First-principles data

| formula | space group | system | measured | functional | remark | result |
|---|---|---|---|---|---|---|
| Ge3Si6C | R3m | (11-20) surface, 7.5 Å film | - | DFT (PBEsol) | doubtful: the cells may differ in a second way, such as a distortion that only some of them made, so their differences needn't come from the stated change | work function 4.88 eV |
| hexagonal cadmium(II) oxide (CdO) | P6_3/mmc | (0001) surface, 4.7 Å thin film | bulk CdO (Fm-3m): optical gap = 2.3 eV (direct) | r2SCAN+rVV10 | - | computed band gap 0.93 eV |
| monoclinic ordered CdS0.4Se0.4Te0.2 | Cm | - | - | r2SCAN meta-GGA | - | computed band gap 0.81 eV |
| tetragonal LaRhGe | I4_1md | (110) surface, 7.6 Å thin film | - | r2SCAN+SOC | doubtful: it includes the strain energy of another functional's geometry | surface energy 1.17 J/m2 |
| tetragonal Ba5Bi2O2 | P4/mmm | neutral vacant Bi site (12-fold site), periodic cell with 36 atoms | - | r2SCAN meta-GGA | - | mean outward shift of the defect site's first shell of neighbours 0.057 Å; largest shift of a host atom 0.068 Å |
| Na2Cu2ZrS4 | C2/m | (010) surface, 3.7 Å film | - | HSE12s | - | electron affinity 2.57 eV |
| ZrGeO4 | I41/amd | (110) surface, 11.9 Å film | - | HSE06 hybrid DFT | - | electron affinity 3.38 eV |
| La2Rh4ZnGa3 | P-4m2 | neutral Rh vacancy (site 2 of 3), 30-atom cell, from the pure elements | - | vdW-DF3-opt1 | doubtful: it includes the strain energy of another functional's geometry | formation energy 1.80 eV |
| Ba2PoMnO6 | Fm-3m | neutral Mn interstitial, 40-atom cell, from the pure elements | - | r2SCAN meta-GGA | not the ground state | formation energy 2.02 eV |
| orthorhombic CaZn | Cmcm | - | - | r2SCAN meta-GGA | - | density of states within about 0.4 eV of the Fermi level 0.718 states/eV per atom |
| orthorhombic CuBiHfS4 | Imma | substitutional Zr on the Hf site, 1 of 4 replaced | - | HISS | - | computed widest gap near the Fermi level 1.458 eV; computed gap between filled and empty levels 1.458 eV |
| ScZn3AlO6 | R3m | - | - | r2SCAN+rVV10 | - | computed widest gap near the Fermi level 2.571 eV; computed gap between filled and empty levels 2.571 eV |
| rhombohedral HgGa4P4Se | R3m | (11-20) surface, 5.8 Å thin film | - | HSE06 hybrid DFT | - | computed smallest direct gap 1.452 eV |
| tetragonal Ag3Cu2 | P4mm | (110) surface, 6.1 Å thin film | - | HSE06 hybrid DFT | - | computed band gap 0.00 eV |
| monoclinic LiZnCl3 | C2/m | two-dimensional crystal, 2-layer-thick film | - | HSE06+D3 | - | ionization energy 8.86 eV |
| orthorhombic barium zinc oxide (BaZnO2) | Pna2_1 | (010) surface, 11.0 Å thin film | - | optB88-vdW | - | ionization energy 3.87 eV |